With HSE06 hybrid DFT, we obtain for the Ti<sub>Si</sub>-V<sub>Si</sub> associate in 4H-silicon carbide (Si_h–Si_k site pair, M(q = -1) = 3 μ_B, M(q = -2) = 2 μ_B) (remark: the same atoms are lower as another defect; the spin is unsure; such energies were too low in their lab check) a vertical emission energy if radiative (electron capture at charge -1) of 0.71 eV, a vertical photoionization energy (electron release from charge -2) of 1.34 eV, a vertical emission energy if radiative (hole capture at charge -2) of 1.80 eV and a vertical photoionization energy (hole release from charge -1) of 2.43 eV. Calculations on the Bi<sub>Si</sub>-S<sub>Si</sub> associate in c-silicon (spin magnetic moments of 0 and 1 μB in charge states +1 and 0, respectively) with HISS (remark: it has rearranged away from the named sites; such values missed their lab check) yield a vertical emission energy if radiative (electron capture at charge +1) of 0.05 eV, a vertical photoionization energy (electron release from charge 0) of 0.12 eV, a vertical emission energy if radiative (hole capture at charge 0) of 1.30 eV and a vertical photoionization energy (hole release from charge +1) of 1.36 eV.